- LaMg2Ni (space group Cmcm, orthorhombic): r²SCAN density ρ 4.58 g/cm³, formation energy with respect to competing phases -14 meV per atom, crystal binding energy relative to isolated atoms 3.21 eV atom⁻¹, DOS at the Fermi level 0.61 per eV per atom